With DFT-LDA, we obtain for SnO (tin(II) oxide) in Pmn2_1 (remark: doubtful: it includes the strain energy of another functional's geometry) an energy relative to the Cmc21 structure of -30.22 meV/atom.
With DFT (r2SCAN), we obtain for nickeline (NiAs) in P63/mmc (started as P63/mmc) (remark: doubtful: it includes the strain energy of another functional's geometry) an energy relative to the Cmc21 structure of 3.22 meV/atom.